Simulation summary

Within RPBE at r2SCAN's lattice, a chlorine–vacancy defect pair (Cl_{C}–V_{C}) in 4H-SiC (4H polytype, +2 charge state, C1 symmetry) is found to have a mean separation of the defect's chlorine atom from 3 neighbouring silicon atoms of 2.262 Å.